Simulation summary

LAK with a full core hole on r2SCAN geometries run on In-Ga-Zn oxide (amorphous, 2:3:1 metal atomic ratio), O atom (of those within 4 Å) whose 1s level changes most at an O vacancy (charge 0) (remark: such values missed their lab check; a learned potential made the glass; some sites may ionize in a larger cell; some sites include a lasting rearrangement of the glass) finished: shift of the onset of the O K-edge absorption (relative to the same atom without the defect, mean over the 3 sites where it's bonded to 3 In and 1 Zn) = -0.46 eV, shift of the onset of the O K-edge absorption (relative to the same atom without the defect, mean over the 5 sites where it's bonded to 1 In and 2 Ga) = -0.43 eV, shift of the onset of the O K-edge absorption (relative to the same atom without the defect, mean over the 4 sites where it's bonded to 1 In, 1 Ga and 1 Zn) = -0.05 eV, shift of the centroid of the O K-edge absorption (relative to the same atom without the defect, mean over 32 sites) = -0.06 eV, shift of the centroid of the O K-edge absorption (relative to the same atom without the defect, lowest of 32 sites) = -0.83 eV, shift of the centroid of the O K-edge absorption (relative to the same atom without the defect, highest of 32 sites) = 0.52 eV
LAK with a full core hole on r2SCAN geometries run on amorphous oxide of Ga and Zn in the atomic ratio 1:1, O atom (neighbours Ga at 1.92 Å (which has 4 O), Ga at 1.94 Å (4 O), Ga at 2.02 Å (4 O), Zn at 2.05 Å (4 O); 3.96 Å from the defect) at an O vacancy (charge +2; the missing O was bonded to 2 Ga and 1 Zn; nearest metals Ga at 2.0 Å, Ga at 2.1 Å, Zn at 2.5 Å, Ga at 3.3 Å and Ga at 3.4 Å) (remark: such values missed their lab check; a learned potential made the glass) finished: shift of the onset of the O K-edge absorption (relative to the same atom without the defect) = 0.68 eV, shift of the centroid of the O K-edge absorption (relative to the same atom without the defect) = 0.01 eV
r2SCAN with a full core hole run on amorphous oxide of In and Ga in the atomic ratio 2:1, O atom (neighbours Ga at 1.88 Å (which has 4 O), In at 2.13 Å (5 O), In at 2.23 Å (5 O), In at 2.53 Å (6 O); 1.82 Å from the defect) at an O vacancy (charge +2; the missing O was bonded to 1 In and 2 Ga; nearest metals Ga at 2.1 Å, Ga at 2.2 Å, In at 2.3 Å, Ga at 3.2 Å and In at 3.5 Å) (remark: such values missed their lab check; a learned potential made the glass) finished: shift of the onset of the O K-edge absorption (relative to the same atom without the defect) = 0.50 eV, shift of the centroid of the O K-edge absorption (relative to the same atom without the defect) = -0.43 eV
r2SCAN with a full core hole run on melt-quenched amorphous InGaZnO4 (quench rate 270 K/ps), O atom (neighbours Ga at 1.82 Å (which has 4 O), Ga at 1.88 Å (4 O), In at 2.28 Å (6 O); 2.59 Å from the defect) at an O vacancy (charge 0; the missing O was bonded to 2 In and 1 Ga; nearest metals In at 1.7 Å, In at 2.1 Å, Ga at 2.4 Å, Ga at 3.1 Å and Ga at 3.4 Å) (remark: such values missed their lab check; a learned potential made the glass; the structure isn't a minimum in HSE06) finished: shift of the onset of the O K-edge absorption (relative to the same atom without the defect) = -0.25 eV, shift of the centroid of the O K-edge absorption (relative to the same atom without the defect) = -0.23 eV
r2SCAN with a full core hole run on amorphous oxide of In and Zn in the atomic ratio 1:5, O atom (neighbours Zn at 1.97 Å (which has 4 O), Zn at 1.98 Å (4 O), Zn at 1.99 Å (4 O), In at 2.10 Å (5 O); 3.58 Å from the defect) at an O vacancy (charge +2; the missing O was bonded to 1 In and 2 Zn; nearest metals In at 2.1 Å, Zn at 2.3 Å, Zn at 2.4 Å, Zn at 3.1 Å and Zn at 3.1 Å) (remark: such values missed their lab check; a learned potential made the glass) finished: shift of the onset of the O K-edge absorption (relative to the same atom without the defect) = -0.19 eV, shift of the centroid of the O K-edge absorption (relative to the same atom without the defect) = 0.01 eV
r2SCAN with half a core hole run on amorphous oxide of Ga and Zn in the atomic ratio 1:2, O atom (of a hydroxyl; neighbours Zn at 2.06 Å (which has 4 O), Zn at 2.21 Å (4 O), Zn at 2.30 Å (5 O); H at 0.973 Å; 0.97 Å from the defect) at interstitial H (charge +1; as a hydroxyl; nearest metals Zn at 2.5 Å, Zn at 2.5 Å, Zn at 2.7 Å, Zn at 2.9 Å and Zn at 3.2 Å) (remark: such values missed their lab check; a learned potential made the glass; includes a lasting rearrangement of the glass) finished: shift of the onset of the O K-edge absorption (relative to the same atom without the defect) = 1.88 eV, shift of the centroid of the O K-edge absorption (relative to the same atom without the defect) = 1.01 eV
r2SCAN with a full core hole run on amorphous oxide of Ga and Zn in the atomic ratio 5:1, O atom (neighbours Ga at 1.85 Å (which has 4 O), Ga at 1.88 Å (3 O), Zn at 2.18 Å (5 O); 2.71 Å from the defect) at an O vacancy (charge 0; the missing O was bonded to 3 Ga; nearest metals Ga at 1.5 Å, Ga at 1.9 Å, Ga at 2.5 Å, Ga at 3.1 Å and Ga at 3.5 Å) (remark: such values missed their lab check; a learned potential made the glass) finished: shift of the onset of the O K-edge absorption (relative to the same atom without the defect) = -0.64 eV, shift of the centroid of the O K-edge absorption (relative to the same atom without the defect) = -0.25 eV
LAK with a full core hole on r2SCAN geometries run on In-Ga-Zn oxide (amorphous, 3:1:2 metal atomic ratio), O atom (neighbours Ga at 1.86 Å (which has 4 O), Ga at 1.89 Å (4 O), Ga at 1.98 Å (3 O); 3.29 Å from the defect) at an O vacancy (charge 0; the missing O was bonded to 2 In, 1 Ga and 1 Zn; nearest metals In at 1.7 Å, Ga at 1.8 Å, In at 2.7 Å, Zn at 2.7 Å and Ga at 3.6 Å) (remark: such values missed their lab check; a learned potential made the glass) finished: shift of the onset of the O K-edge absorption (relative to the same atom without the defect) = -0.65 eV, shift of the centroid of the O K-edge absorption (relative to the same atom without the defect) = -0.16 eV